Simulation summary

Compound & Case & Theory & Remark & Quadrupole coupling C_Q of ¹⁷O [MHz] & Field-gradient asymmetry η \\
\hline
amorphous InGaZnO$_4$ generated with a cooling rate of 3 K/ps & O atom (bonded to 2 In, 1 Ga and 1 Zn; 2.53 Å from the defect) at an O vacancy (charge 0; the missing O was bonded to 1 In, 1 Ga and 2 Zn; nearest metals In at 1.5 Å, Ga at 1.8 Å, Zn at 2.2 Å, Zn at 2.7 Å and Ga at 3.5 Å) & DFT (r2SCAN) & such values missed their lab check; a learned potential made the glass; includes a lasting rearrangement of the glass & -2.67 & 0.63 \\